With DFT-r2SCAN, we obtain for an O atom (bonded to 1 In and 2 Ga; 2.82 Å from the defect) at an O vacancy holding two H (charge 0; as two H on metals; the missing O was bonded to 3 In and 1 Zn; nearest metals In at 2.0 Å, In at 2.2 Å, In at 2.3 Å, Zn at 3.1 Å and Ga at 3.6 Å) in amorphous In-Ga-Zn oxide (In:Ga:Zn = 2:1:1) (remark: not checked against measurements; a learned potential made the glass; with the core hole its sign may differ) a ΔEB(O 1s, initial state) with respect to the pristine-film O average of 0.12 eV and an initial-state chemical shift of the O 1s XPS binding energy from the same atom's defect-free value of 0.22 eV.
With DFT-r2SCAN, we obtain for the Cu_Sc defect in Al3Sc (Pm-3m, No. 221) a Cu Bader charge of -0.92 e, a magnetic moment on the Cu atom of 0.0 μB, an Ω_rel of -4.5 Å^3 and a nearest Cu–Al separation of 2.57 Å.
With LAK on r²SCAN geometries, we obtain for an In atom (bonded to 7 O; 3.95 Å from the defect) at an O vacancy holding one H (charge -1; as H on metal; the missing O was bonded to 3 In; nearest metals In at 1.9 Å, In at 2.2 Å, In at 2.4 Å, In at 2.5 Å and Ga at 3.6 Å) in amorphous oxide with a metal composition of In:Ga:Zn = 5:1:6 (remark: such values missed their lab check, which had only other elements; a learned potential made the glass; it may ionize in a larger cell; metals trap two of the electrons, and in HSE06 such forms are almost never as stable as charge +1; includes a lasting rearrangement of the glass) a ¹¹⁵In NQCC (C_Q) of -172 MHz.
With r²SCAN-D4//PBE0-D3(BJ), we obtain for the gas-phase reaction TiH(NMe2)3 → Ti(NMe2)3 + H (remark: not checked against measurements) an enthalpy of bond dissociation at 298 K of 290.7 kJ mol⁻¹.
Calculations on the reaction Ti(C6H6)2(g) + 3 Al(CH3)3(g) → Al3Ti(s) + 7/2 C6H6(g) + 9 H2(g) with rev-vdW-DF2 (remark: this method missed its lab check, putting depositions too far uphill) yield a reaction energy (electronic) of 2.02 eV, a thermodynamic driving force as ΔG of reaction at 200 °C, each gas at 1 bar of -2.83 eV, a thermodynamic driving force as ΔG of reaction at 300 °C, each gas at 1 bar of -3.57 eV and a thermodynamic driving force as ΔG of reaction at 400 °C, each gas at 1 bar of -4.32 eV.
With RPBE//r²SCAN+rVV10, we obtain for a full inhibitor layer of (dimethylamino)trimethylsilane (bound by SiMe3(NMe2) → SiC5H14N* + ½ H2) on clean Co(0001) surface (2.0 molecules per nm² in a 1.47 nm² surface cell) (remark: r2SCAN+rVV10 missed its lab check on layers' densities and losses) an average reaction energy per molecule of 1.31 eV and a re-adsorption reaction energy of the least strongly bound molecule of 1.55 eV.
Calculations on adsorbed CF4 on Ir(111) with rev-vdW-DF2 (remark: this method missed its lab check on binding energies) yield a free energy of adsorption with harmonic vibrational contributions at 200 °C and 10 Pa of 0.89 eV, a free energy of adsorption with harmonic vibrational contributions at 300 °C and 10 Pa of 1.09 eV and a free energy of adsorption with harmonic vibrational contributions at 400 °C and 10 Pa of 1.29 eV.
With r²SCAN-D4/SMD//B3LYP-D4, we obtain for the cleavage of the Si–N bond by aqueous HF2⁻ in the Si(OH)3-NHBH2 cluster model of SiBN (3 extra explicit H2O, [etchant] = 1 M, associative pathway) (remark: this method missed its lab check; the change with temperature is unreliable; ωB97M-V's Si-N barriers are far below those from measured etch rates) a base-10 logarithm of the per-bond Eyring rate in s⁻¹ at 80 °C and an etchant concentration of 1 mol L⁻¹ of 1.8.